Task: estimate the MACE-MPA-0 (machine-learned potential) result for NiPt7Ge3Si5 (space group Pm, #6) (biaxial ε∥ = +1.2%, (001) plane).
Answer: ΔE vs. the undeformed cell 2.944 meV atom⁻¹ and average in-plane normal stress (+ tensile, − compressive) 2.480 GPa

Q: What does GFN1-xTB (tight binding) give for alpha-trisilicon tetranitride (space group P31c, #159) (+1% biaxial (11-20) strain at constant perpendicular cell length)?
A: The ΔE vs. the undeformed cell is 3.203 meV atom⁻¹ and the average in-plane normal stress (+ tensile, − compressive) is 4.349 GPa.

Task: estimate the MACE-MPA-0 (machine-learned potential) result for CdMnTi2O6 (space group R3) (-0.75% biaxial strain in the (0001) plane).
Answer: ΔE vs. the undeformed cell 1.397 meV atom⁻¹ and average in-plane normal stress (+ tensile, − compressive) -2.539 GPa

Task: estimate the PET-OMat-S (machine-learned potential) result for ZnMg3O4 (space group Pm-3m, #221) (+2% biaxial (001) strain at constant perpendicular cell length).
Answer: ΔE vs. the undeformed cell 7.945 meV atom⁻¹ and average in-plane normal stress (+ tensile, − compressive) 6.141 GPa

Q: What does SevenNet-0 (machine-learned potential) give for Mo7WN8 (space group P2/m, #10) (+1% biaxial (100) strain at constant perpendicular cell length)?
A: The ΔE vs. the undeformed cell is 5.194 meV atom⁻¹ and the average in-plane normal stress (+ tensile, − compressive) is 7.990 GPa.

Q: What does PET-OMAD-S+D3(BJ) (machine-learned potential) give for cristobalite-type boron arsenate (space group I-4, #82) (+3% [110] uniaxial strain)?
A: The ΔE vs. the undeformed cell is 2.549 meV atom⁻¹ and the tension-positive uniaxial stress is 2.222 GPa.

Task: estimate the PET-OMat-S (machine-learned potential) result for kesterite copper zinc tin sulfide (biaxial ε∥ = -0.8%, (001) plane).
Answer: ΔE vs. the undeformed cell 0.632 meV atom⁻¹ and average in-plane normal stress (+ tensile, − compressive) -0.626 GPa

Task: estimate the PBEsol result for Ti3ZrO8 (space group Cm, #8) (+1% [100] uniaxial strain).
Answer: ΔE vs. the undeformed cell 0.311 meV atom⁻¹ and tension-positive uniaxial stress 0.984 GPa